{"formula": "cubic Mg3Ni", "sg": "Pm-3m", "xc": "LDA (VWN)", "calculated band-gap energy [eV]": 0.00}
{"formula": "hexagonal CrGa2", "sg": "P6/mmm", "xc": "PET-OMat-S (machine-learned potential)", "remark": "without LO-TO splitting", "top zone-centre optical mode [1/cm]": 237}
{"formula": "trigonal CsCu2PRbSb", "sg": "P-3m1", "xc": "SOGGA", "E_form [eV/atom]": -0.05}
{"formula": "rhombohedral As2GaIn", "sg": "R-3m", "xc": "OFR2", "density of states within about 0.4 eV of the Fermi energy [states/eV per atom]": 0.548}